Simulation summary

Formula & Symmetry & System & Method & Defect formation energy [eV] \\
\hline
CaRu$_{2}$As$_{2}$ & No. 139 & neutral As vacancy, As-rich & DFT (r2SCAN) & 4.18 \\
TaRu$_{7}$ & No. 187 & neutral Ta vacancy, Ta-rich & DFT (r2SCAN) & 4.01 \\
langasite-type Ba$_{3}$Fe$_{3}$NbSi$_{2}$O$_{14}$ & - & neutral O vacancy, site 6g at 0.1 0.22 0.22, O-rich & r2SCAN+U & 3.88 \\
FeB$_{4}$O$_{7}$ & No. 11 & neutral O vacancy, site 4f at 0.19 0.52 0.45, O-rich & r2SCAN+U & 6.50 \\
δ-WN & No. 187 & neutral N vacancy, N-rich & DFT (r2SCAN) & -0.36 \\
SrMgNiF$_{6}$ & No. 163 & neutral F vacancy, F-rich & r2SCAN+U & 6.03 \\
Ca$_{2}$CoRu$_{3}$B$_{4}$ & No. 115 & neutral Co vacancy, Co-rich & DFT (r2SCAN) & 2.66 \\
CaPtGa$_{2}$ & No. 63 & neutral Pt vacancy, Pt-rich & DFT (r2SCAN) & 2.76 \\